Q: What does r²SCAN+D3(BJ) give for a sheet of GaS (P63mc) (2 layers)?
A: The average distance from each atom to its closest neighbor is 2.327 Å, the height difference Δz between the highest and lowest atoms is 12.35 Å and the mean interlayer distance is 7.770 Å.

Q: What does DFT-PBEsol give for the (10-10) facet of TiTaC2 (R-3m) (film 4.5 angstroms in thickness)?
A: The average distance from each atom to its closest neighbor is 2.030 Å, the height difference between the highest and lowest nuclei in the film is 3.402 Å and the shortest interatomic distance is 2.000 Å.

Task: estimate the DFT-PBE result for the (10-10) surface of TiCrS2 (P-3m1) (8.8 Å film).
Answer: average distance from each atom to its closest neighbor 2.395 Å, height difference between the highest and lowest nuclei in the film 7.933 Å and shortest interatomic distance 2.325 Å

Task: estimate the DFT-PBE result for the (11-20) facet of anti-CdCl2-type yttrium hypocarbide (film 3.6 angstroms in thickness).
Answer: average distance from each atom to its closest neighbor 2.229 Å, height difference between the highest and lowest nuclei in the film 1.936 Å and shortest interatomic distance 2.229 Å